WGeO$_{4}$ (Pmn2$_{1}$) / DFT-PBE / DOS within ~0.4 eV of E$_{F}$ 0.158 states/eV per atom
Ti3MoSi8 (C222), +1% biaxial strain in the (001) plane / r²SCAN+rVV10 / DOS within ~0.4 eV of E$_{F}$ 0.294 states/eV per atom
W$_{3}$NbS$_{7}$Se (Pm) / GFN1-xTB (tight binding) / DOS within ~0.4 eV of E$_{F}$ 0.326 states/eV per atom
LaYCo4Cd4As4 (Pm), on the lattice of LaYCo4Au4As4 / DFT-PBEsol / DOS within ~0.4 eV of E$_{F}$ 0.639 states/eV per atom
MnCoPtNi5 (Immm) / AM05 / DOS within ~0.4 eV of E$_{F}$ 1.278 states/eV per atom / spin polarization near the Fermi level -39.76 % / maximum local spin moment 3.120 μB
ScB5P6 (Amm2) / DFT-PBE / DOS within ~0.4 eV of E$_{F}$ 0.207 states/eV per atom
Bi$_{3}$GaIn$_{2}$ (C222), +1.6% (100) biaxial strain / DFT-PBEsol / DOS within ~0.4 eV of E$_{F}$ 0.374 states/eV per atom / mean in-plane stress (negative in compression) 1.045 GPa
ZrSiGe$_{2}$ (Cm) / DFT-PBEsol / DOS within ~0.4 eV of E$_{F}$ 0.453 states/eV per atom